DFT results

An O atom (bonded to 2 In and 1 Ga; 2.64 Å from the defect) at an O vacancy (charge 0; the missing O was bonded to 2 In, 1 Ga and 1 Zn; nearest metals Ga at 1.6 Å, In at 1.9 Å, Zn at 2.0 Å, In at 2.3 Å and In at 3.6 Å) in amorphous InGaZnO4 (cooled at 270 K/ps) was studied in LAK on r²SCAN geometries (remark: such values missed their lab check; a learned potential made the glass), where its electric quadrupole coupling constant C_Q of the O-17 nucleus equals 5.86 MHz.